Ir(111) surface with a 1/4 ML (2×2) oxygen overlayer in fcc hollow sites, surface Ir atom (bonded to 9 Ir, and to Cl of the adsorbate; 1.2 Å below the adsorbate-free surface's top heavy atom; one of 2 alike) beside intact adsorbed SnCl4, surface coverage 0.98 nm⁻² | PBEsol ΔSCF on r2SCAN+rVV10 geometries (remark: its lab check passed, but had no case like this; at best metastable, as a reacted form is lower) | E_B(Ir 4f7/2) (E_F = 0, calibrated to one experimental line) 60.50 eV | ΔE_B(Ir 4f7/2) relative to the substrate line -0.31 eV